DFT results

A Hf_{Zr}-O_{i} pair in monoclinic ZrO2 (space group No. 14) (charge -1, spin 1/2, about C1 symmetry, nucleus: Zr with 8 O at 2.07 to 2.36 Å, 2.21 Å from the atom with the most spin) was studied in HSE06 hybrid DFT (remark: this charge is never the stable one; the isotropic part is numerically unsure by about 3 MHz; the isotropic part lacks core polarization), where its isotropic hyperfine parameter a for zirconium-91 equals 12.6 MHz.